iridium oxide (#136), Iᵢ, at 1 bar I2, assuming no compound formation; RPBE on rescaled r²SCAN geometries (remark: not checked against measurements; the small cell strains the interstitial, raising its energy); base-10 logarithm of the solid solubility of iodine at 100 °C in atoms per matrix atom -120.4; base-10 logarithm of the solid solubility of iodine at 400 °C in atoms per matrix atom -69.1; base-10 logarithm of the solid solubility of iodine at 800 °C in atoms per matrix atom -45.3